Calculated properties

| Formula | Method | Net magnetic moment [μB per atom] |
|---|---|---|
| calcite-type ZnCO3 | PBE | 0.00 |